Simulation summary

We ran r2SCAN on Mg6PdIn5 (Cmmm) and found that its mean Bader charge (Mg) is 1.48 e, its mean Bader charge (Pd) is -1.97 e and its mean Bader charge (In) is -1.38 e.
When tetragonal Sr₂Ag₄In₃Sn intermetallic (P4̄m2) is calculated with r2SCAN, the interband ε2 (0.5 eV) is 97, the interband ε2 (0.75 eV) is 43, the interband ε2 (1 eV) is 29, the interband ε2 (1.25 eV) is 30, the interband ε2 (1.5 eV) is 24 and the interband ε2 (2 eV) is 11.